{"compound": "the aqueous cleavage of the Si-N bond of Si(NH2)2F-N(SiH3)2 (a cluster model of silicon nitride) by H3PO4 with H3O⁺", "system": "3 further explicit waters, etchant at 1 mol/L, its parts already together, associative path", "method": "LC-ωPBE-D3(BJ)/SMD//B3LYP-D4", "remark": "this method missed its lab check; probably overstates the barrier, as another protonated group would leave first; ωB97M-V's Si-N barriers are far below those from measured etch rates", "Gibbs energy barrier at 25 °C (largest rise from the reactants or any minimum reached first) [kJ/mol]": 27.5, "log10 of the Eyring rate per bond in s⁻¹ (25 °C, 1 mol/L of preassociated etchant)": 8.0}
{"compound": "B-O bond of BF₂-OSi(OH)₃ (model cluster of borosilicate glass) cleaved in water by HF with added H₃PO₄", "system": "microsolvated by 3 additional H2O, c(preassociated etchant) = 1 mol/L, associative path", "method": "LC-ωPBE-D3(BJ)/SMD//B3LYP-D4", "remark": "this method missed its lab check; rough, as its top isn't a saddle", "Gibbs energy barrier at 25 °C (largest rise from the reactants or any minimum reached first) [kJ/mol]": 87.9, "log10 of the Eyring rate per bond in s⁻¹ (25 °C, 1 mol/L of preassociated etchant)": -2.6}
{"compound": "the aqueous cleavage of the Si-N bond of Si(NH2)(OH)2-N(SiH3)2 (a cluster model of silicon nitride) by HO2⁻ (keeping its O-O bond)", "system": "3 further explicit waters, etchant at 1 mol/L, associative path", "method": "PBE0-D3(BJ)/SMD//B3LYP-D4", "remark": "this method missed its lab check; ωB97M-V's Si-N barriers are far below those from measured etch rates", "Gibbs energy barrier at 25 °C (largest rise from the reactants or any minimum reached first) [kJ/mol]": 66.7, "log10 of the Eyring rate per bond in s⁻¹ (25 °C, 1 mol/L of etchant)": 1.1}
{"compound": "aqueous-phase hydrolysis of the Si-O linkage by H₃O⁺ in the Si(OH)F₂-OSiH₃ cluster representing SiO₂", "system": "+1 explicit H₂O, etchant 1 mol/L, alternative associative pathway (not the lowest-barrier one found)", "method": "ωB97M-V/C-PCM//B3LYP-D4", "remark": "this method missed its lab check; with so few waters the barrier may be far off", "Gibbs energy barrier at 25 °C (largest rise from the reactants or any minimum reached first) [kJ/mol]": 106.3}
{"compound": "hydrolysis of the Zr–O bond in the ZrO₂ cluster model Zr(OH)₃-OZr(OH)₃ by H2O in aqueous solution", "system": "hydrolysis in pure water, 4 additional explicit water molecules", "method": "ωB97M-V/SMD//B3LYP-D4", "remark": "this method missed its lab check; the metal has fewer neighbors than in many solids, so may react far more easily than its film; the metal may hold too few waters; ωB97M-V's barriers on metals are below measured ones; forms with a further bridge, which can be much lower, were left out", "Gibbs energy barrier at 25 °C (largest rise from the reactants or any minimum reached first) [kJ/mol]": 51.0, "log10 of the Eyring rate per bond in s⁻¹ (25 °C, in pure water)": 3.9}
{"compound": "aqueous Si(OH)₃-F + H2O reaction (Si-F cleavage)", "system": "2 additional explicit water molecules, pure water, associative mechanism", "method": "DLPNO-CCSD(T)/CBS//B3LYP-D4 plus ωB97M-V/SMD solvation", "remark": "this method missed its lab check", "Gibbs energy barrier at 25 °C (largest rise from the reactants or any minimum reached first) [kJ/mol]": 91.5, "log10 of the Eyring rate per bond in s⁻¹ (25 °C, in pure water)": -3.2}
{"compound": "the aqueous cleavage of the Si-H bond of SiH(SiH3)2-H (a cluster model of silicon) by HF2⁻", "system": "1 further explicit water, etchant at 1 mol/L, associative path", "method": "LC-ωPBE-D3(BJ)/SMD//B3LYP-D4", "remark": "this method missed its lab check; rough, as its top isn't a saddle; with so few waters the barrier may be far off", "Gibbs energy barrier at 25 °C (largest rise from the reactants or any minimum reached first) [kJ/mol]": 86.8, "log10 of the Eyring rate per bond in s⁻¹ (25 °C, 1 mol/L of etchant)": -2.4}
{"compound": "aqueous-phase hydrolysis of the Sc-O linkage by H₃O⁺ in the Sc(OH)₂(H₂O)-OSc(OH)₂(H₂O) cluster representing Sc₂O₃", "system": "hydrolysis reaction, 3 additional explicit waters, etchant concentration 1 mol/L", "method": "LC-ωPBE-D3(BJ)/SMD//B3LYP-D4", "remark": "this method missed its lab check; the metal has fewer neighbors than in many solids, so may react far more easily than its film; the metal may hold too few waters; ωB97M-V's barriers on metals are below measured ones; forms with a further bridge, which can be much lower, were left out", "Gibbs energy barrier at 25 °C (largest rise from the reactants or any minimum reached first) [kJ/mol]": 45.4, "log10 of the Eyring rate per bond in s⁻¹ (25 °C, 1 mol/L of etchant)": 4.8}
{"compound": "silicon–oxygen bond rupture by the combined action of HF and HCl in water for the Si(OSiH₃)(CH₃)₂–OSiH₃ cluster representing a low-k organosilicate", "system": "alternative to the most favorable pathway found, direct with no intermediate adduct, 3 additional explicit H₂O, 1 M preformed etchant complex", "method": "ωB97M-V/SMD//B3LYP-D4", "remark": "this method missed its lab check", "Gibbs energy barrier at 25 °C (largest rise from the reactants or any minimum reached first) [kJ/mol]": 77.5}
{"compound": "aqueous cleavage of the Si-N bond of Si(OPO(OH)2)(OH)2-NHSiH3 (a cluster model of nitride in phosphoric acid) by HF with HCl", "system": "microsolvated by 3 additional H2O, c(preassociated etchant) = 1 mol/L, associative path", "method": "PBE0-D3(BJ)/SMD//B3LYP-D4", "remark": "this method missed its lab check; ωB97M-V's Si-N barriers are far below those from measured etch rates", "Gibbs energy barrier at 25 °C (largest rise from the reactants or any minimum reached first) [kJ/mol]": 22.3, "log10 of the Eyring rate per bond in s⁻¹ (25 °C, 1 mol/L of preassociated etchant)": 8.9}
{"compound": "aqueous-phase H₂O₂ oxidation of the Ge-Ge bond in a Ge(SiH₃)₂(OH)-GeH₃ cluster representing SiGe", "system": "+3 explicit H₂O, c(etchant) = 1 mol/L, stepwise oxidation, alternative to the most favorable path found", "method": "ωB97M-V/SMD//B3LYP-D4", "remark": "this method missed its lab check; ωB97M-V's barriers for Ge and SiGe are far above those from measured etch rates", "Gibbs energy barrier at 25 °C (largest rise from the reactants or any minimum reached first) [kJ/mol]": 154.7}
{"compound": "OH⁻-mediated In–As bond scission in the InAs model cluster In(OH)₂(H₂O)-AsH₂ in water", "system": "no further explicit waters, etchant at 1 mol/L, hydrolysis", "method": "LC-ωPBE-D3(BJ)/SMD//B3LYP-D4", "remark": "this method missed its lab check; the metal has fewer neighbors than in many solids, so may react far more easily than its film; the metal may hold too few waters; with so few waters the barrier may be far off; ωB97M-V's barriers on metals are below measured ones", "Gibbs energy barrier at 25 °C (largest rise from the reactants or any minimum reached first) [kJ/mol]": 103.4, "log10 of the Eyring rate per bond in s⁻¹ (25 °C, 1 mol/L of etchant)": -5.3}